Compound; Space group; Functional; Result
Ga4In3Mg2; P-1, triclinic; r2SCAN; "Bader volume averaged over Mg sites 7.5 Å3; Bader volume averaged over In sites 27.3 Å3; Bader volume averaged over Ga sites 24.3 Å3"
CaGaSn; P3m1; r2SCAN; ΔHf -0.5 eV/atom
Sn2Mn6ScGe4; P6/mmm, hexagonal; r2SCAN; ΔHf -0.2 eV/atom
Ni4Pt5; I4/mmm; r2SCAN; "n(Ni 3d) per atom summed over filled states 8.7; occupied Ni 3d band centre relative to EF -2.32 eV; n(Pt 5d) per atom summed over filled states 9.0; occupied Pt 5d band centre relative to EF -3.57 eV"
SnInRbBr6; P312, trigonal; r²SCAN+rVV10; "Bader volume averaged over Rb sites 29.6 Å3; Bader volume averaged over In sites 15.2 Å3; Bader volume averaged over Sn sites 24.0 Å3; Bader volume averaged over Br sites 41.8 Å3"
MgAgK2F6; P4/mmm, tetragonal; r2SCAN; "nearest-neighbour bond length d(Mg–F) 1.95 Å; nearest-neighbour bond length d(Ag–F) 2.05 Å; nearest-neighbour bond length d(K–F) 2.85 Å"
molybdenum iron boride; Immm, orthorhombic; r2SCAN; "elastic tensor component C44 154 GPa; elastic tensor component C55 242 GPa; elastic tensor component C66 221 GPa"
Cu2AuInS4; I-42m; r2SCAN; DOS(EF) (with SOC) 0.69 per eV per atom
Ag2Mg10Ba; Fmmm, orthorhombic; r2SCAN; "Ba 5d partial density of states at the Fermi level per eV per Ba atom 1.78; Ag 4d partial density of states at the Fermi level per eV per Ag atom 0.048"
Rh2Sc6O; P21/c, monoclinic; r2SCAN; net magnetization 0.1 μ_B/atom
WCsOBr4; C2, monoclinic; r²SCAN+U+rVV10; "distance to the convex hull 34 meV per atom; volumetric mass density 5.31 g cm⁻³"
AcCe3La2N6; C2/m, monoclinic; r2SCAN; "plasma frequency ωp 2.18 eV; root-mean-square Fermi velocity 2.34 ×10⁵ m/s; interconnect figure of merit ρλ 30.1 ×10⁻¹⁶ Ω m²; plasma frequency along the direction where it is lowest 1.77 eV; largest principal value of ωp 2.51 eV; resistivity–mean free path product along the best axis 23.6 ×10⁻¹⁶ Ω m²"
C4H4BrN2O3Rb; P21/c, monoclinic; r²SCAN+rVV10; elastic tensor component C46 -1.7 GPa
In2ZnPdBa; P4/nmm, tetragonal; r2SCAN; "plasma frequency ωp 4.15 eV; root-mean-square Fermi velocity 5.02 ×10⁵ m/s; interconnect figure of merit ρλ 15.7 ×10⁻¹⁶ Ω m²; plasma frequency along the direction where it is lowest 2.53 eV; largest principal value of ωp 4.76 eV; resistivity–mean free path product along the best axis 12.0 ×10⁻¹⁶ Ω m²"
CrNiCl6; P-31m, trigonal; r²SCAN+U+rVV10; "electric field gradient (EFG) Vzz at nickel nuclei 0.07 ×10²¹ V/m²; electric field gradient asymmetry η at the nickel nucleus 0.00; magnitude of e²qQ/h at the Ni site 0.292 MHz; Ni NQR frequency ν_NQR (highest line) 0.146 MHz; electric field gradient (EFG) Vzz at chromium nuclei -1.40 ×10²¹ V/m²; electric field gradient asymmetry η at the chromium nucleus 0.00"
Sc3RuZn2; Cmmm; r2SCAN; "interband imaginary permittivity ε″ at 3 eV 13; interband imaginary permittivity ε″ at 5 eV 8.9"
NiCeCsS3; Cmcm, orthorhombic; r²SCAN+rVV10; electron effective mass m* 11.00 m₀
NpCa2LiN4; I4/mmm, tetragonal; r2SCAN; electron effective mass m* 6.50 m₀
PuRb2F7; C2/c, monoclinic; r2SCAN; local magnetic moment on Pu 2.71 μ_B
Zn4Mg5Sr2; C2/m, monoclinic; r2SCAN; "n(Zn 3d) per atom summed over filled states 10; occupied Zn 3d band centre relative to EF -7.43 eV"
RuNi2Ta; I4/mmm, tetragonal; r2SCAN; "saturation magnetization 0.26 T; spin polarization at EF -17 %"
C11H9N3O2; P21, monoclinic; r²SCAN+rVV10; volume 9 Å3/atom
NbSb3O8; Pc, monoclinic; r2SCAN; incompressibility K 90.3 GPa
Cs3NaMo2S8; P-3m1; HSE06; "calculated smallest valence-to-conduction band separation at the same k-point 2.50 eV; calculated band-gap energy (incl. SOC) 2.45 eV"